DFT results

| Crystal | System | Functional | Remark | Result |
|---|---|---|---|---|
| a-Si₃N₄ with 4.3 NH₂/nm² and 4.3 NH/nm² | reaction N-H* + MoCl5 → N-MoCl4* + HCl at a full inhibitor layer of butanoic acid (bound by nPrCOOH + NH2* → C4H7O2* + NH3; 4.3 per nm²), less one molecule per cell,, A = 1.16 nm² per cell | rev-vdW-DF2//r2SCAN+rVV10 | not checked against measurements; from a constrained structure, not a true saddle; its edge-sharing tetrahedra may be unusually reactive; one patch of a glass that a learned potential made; the slab has a lower form; the true top may be higher | transition-state energy (relative to the separated reactants) 0.42 eV; activation barrier (from the adsorbed state) 1.26 eV; shift of the transition-state energy by the inhibitor (inhibited less uninhibited surface, each at its best site) 1.26 eV |
| OH-terminated amorphous SiO₂ (4.1 OH nm⁻²) | reaction O-[C2H6ClSi]* + MoO2Cl2 → O-MoOCl2(O[C2H6ClSi])* at a full inhibitor layer of dichlorodimethylsilane (bound by SiMe2Cl2 + H* → SiC2H6Cl* + HCl; 2.8 per nm²), A = 1.45 nm² per cell | HSE06-D3(BJ)//r2SCAN+rVV10 | not checked against measurements; one patch of a glass that a learned potential made; the slab has a lower form | transition-state energy (relative to the separated reactants) 1.18 eV; activation barrier (from the adsorbed state) 1.74 eV; reaction energy (from the separated reactants to the adsorbed products) -0.41 eV |
| OH-terminated amorphous Al₂O₃ (7.2 OH nm⁻²) | reaction [C2H3O2]* + Mo(CO)6 → [C2H3O2]Mo(CO)5* + CO at a full inhibitor layer of acetic acid (bound by AcOH + OH* → C2H3O2* + H2O; 5.4 per nm²), less one molecule per cell,, A = 1.11 nm² per cell | rev-vdW-DF2//r2SCAN+rVV10 | not checked against measurements; one patch of a glass that a learned potential made; the reference layer relaxed to a lower form; the slab has a lower form | transition-state energy (relative to the separated reactants) 0.70 eV; activation barrier (from the adsorbed state) 1.26 eV; reaction energy (from the separated reactants to the adsorbed products) 0.28 eV; reaction energy (from the separated reactants to the separated products) 0.21 eV |
| bare Ru(0001) | reaction RuO4 → RuO3* + O* at a full inhibitor layer of trimethylamine (bound by NMe3 → C3H8N* + ½ H2; 3.2 per nm²), 1.57 nm² cell | rev-vdW-DF2//r2SCAN+rVV10 | not checked against measurements; from a constrained structure, not a true saddle | transition-state energy (relative to the separated reactants) -3.77 eV; shift of the transition-state energy by the inhibitor (inhibited less uninhibited surface, each at its best site) 0.77 eV |
| carbon-doped oxide (SiCOH) with one CH3 per Si (amorphous Si₂₂C₂₂O₃₃H₆₆ model) | reaction Si-O + HBr → Si-Br + H-O of one molecule with one Si-O bond, mean value for 3 representative bonds | rev-vdW-DF2 on r2SCAN+rVV10 geometries | barely checked against measurements; the glass is a bond-switching model; probably about 0.2 eV too low, to judge by coupled cluster on molecules | transition-state energy (relative to the free gas and the empty glass) 1.15 eV; activation barrier (from the molecule's lowest state beside the bond) 1.26 eV |
| amorphous WO3 with 4.1 OH per nm² (a model of tungsten's native oxide) | reaction MoCl5 → MoCl4* + Cl* at a full inhibitor layer of (dimethylamino)trimethylsilane (bound by SiMe3(NMe2) + H* → SiC3H9* + C2H7N; 2.7 per nm²), less one molecule per cell,, 1.46 nm² cell | rev-vdW-DF2//r2SCAN+rVV10 | not checked against measurements; from a constrained structure, not a true saddle; one patch of a glass that a learned potential made | transition-state energy (relative to the separated reactants) -0.40 eV; activation barrier (from the adsorbed state) 0.31 eV; shift of the transition-state energy by the inhibitor (inhibited less uninhibited surface, each at its best site) 0.14 eV |
| clean Mo(110) | reaction [C5H7O2]* + Mo(NtBu)2(NMe2)2 → NMe2* + [C5H7O2]Mo(NtBu)2(NMe2)* (Mo(NtBu)2(NMe2)2 = bis(tert-butylimido)bis(dimethylamido)molybdenum) at a full inhibitor layer of acetylacetone (enol) (bound by Hacac → C5H7O2* + ½ H2; 3.3 per nm²), A = 1.54 nm² per cell | r2SCAN+rVV10 | not checked against measurements; from a constrained structure, not a true saddle | transition-state energy (relative to the separated reactants) 3.65 eV; activation barrier (from the adsorbed state) 4.44 eV |
| clean Cu(111) | reaction [C6H6N]* + RuCp2 → C5H5* + [C6H6N]Ru(C5H5) (RuCp2 = bis(cyclopentadienyl)ruthenium) at a full inhibitor layer of aniline (bound by aniline → C6H6N* + ½ H2; 5.4 per nm²), A = 1.48 nm² per cell | r2SCAN+rVV10 | not checked against measurements; a higher saddle may lie on the way; a surface atom is drawn up, over an unknown barrier; an inhibitor lifts off the surface, over an unknown barrier; from a constrained structure, not a true saddle; includes a rearrangement of the surface; the products lie above the transition state; the top may be a constrained point on the way into the layer | transition-state energy (relative to the separated reactants) 3.36 eV |
| OH-terminated amorphous TiO₂ (4.1 OH nm⁻²) | reaction [C4H10O3P]* + Ru(tmm)(CO)3 → [C4H10O3P]Ru(tmm)(CO)2* + CO (Ru(tmm)(CO)3 = tricarbonyl(trimethylenemethane)ruthenium) at a full inhibitor layer of butylphosphonic acid (bound by BuPO3H2 + OH* → PC4H10O3* + H2O; 3.4 per nm²), less one molecule per cell,, A = 1.46 nm² per cell | rev-vdW-DF2//r2SCAN+rVV10 | not checked against measurements; a lower path may exist; a spectator ligand has slipped on or left its metal; from a constrained structure, not a true saddle; one patch of a glass that a learned potential made; the constraint may raise the top; the reference layer relaxed to a lower form; the true top may be higher | transition-state energy (relative to the separated reactants) 1.47 eV; activation barrier (from the adsorbed state) 1.94 eV |
| TiN(100) (clean surface) | reaction [C4H9O3P]H* + HfCl4 → [C4H9O3P]HfCl3* + HCl at a full inhibitor layer of butylphosphonic acid (bound by BuPO3H2 → PC4H10O3* + ½ H2; 5.6 per nm²), less one molecule per cell,, A = 1.78 nm² per cell | optB88-vdW//r2SCAN+rVV10 | not checked against measurements; an unconfirmed saddle | transition-state energy (relative to the separated reactants) 1.17 eV; activation barrier (from the adsorbed state) 1.80 eV |
| OH-terminated amorphous HfO₂ (6.7 OH nm⁻²) | reaction HfCl4 → HfCl3* + Cl* at a full inhibitor layer of methanesulfonic acid (bound by MeSO3H + OH* → CH3SO3* + H2O; 4.2 per nm²), less one molecule per cell,, A = 1.19 nm² per cell | rev-vdW-DF2//r2SCAN+rVV10 | not checked against measurements; one patch of a glass that a learned potential made; the reference layer relaxed to a lower form | transition-state energy (relative to the separated reactants) -0.13 eV; activation barrier (from the adsorbed state) 0.82 eV; shift of the transition-state energy by the inhibitor (inhibited less uninhibited surface, each at its best site) 1.63 eV |
| bare W(110) | reaction [C2H3O2]* + Mo(MeCp)(CO)2(NO) → [C2H3O2]Mo(MeCp)(CO)(NO)* + CO (Mo(MeCp)(CO)2(NO) = dicarbonyl(methylcyclopentadienyl)(nitrosyl)molybdenum) at a full inhibitor layer of acetic acid (bound by AcOH → C2H3O2* + ½ H2; 7.4 per nm²), 1.48 nm² cell | rev-vdW-DF2//r2SCAN+rVV10 | not checked against measurements; an unconfirmed saddle | transition-state energy (relative to the separated reactants) 1.38 eV; activation barrier (from the adsorbed state) 1.81 eV |
| hydroxylated monoclinic ZrO2(-111), with 4.5 bridging OH per nm² | reaction O-H* + Ru(EtCp)2 → O-Ru(EtCp)* + EtCpH (Ru(EtCp)2 = bis(ethylcyclopentadienyl)ruthenium) at a full inhibitor layer of 3-hexyne (bound by hexyne + H* → C6H11*; 3.0 per nm²), less one molecule per cell,, 1.33 nm² cell | rev-vdW-DF2//r2SCAN+rVV10 | not checked against measurements; the reference layer relaxed to a lower form | transition-state energy (relative to the separated reactants) 1.39 eV; activation barrier (from the adsorbed state) 2.02 eV; shift of the transition-state energy by the inhibitor (inhibited less uninhibited surface, each at its best site) 0.51 eV; reaction energy (from the separated reactants to the adsorbed products) 1.28 eV; reaction energy (from the separated reactants to the separated products) 2.31 eV |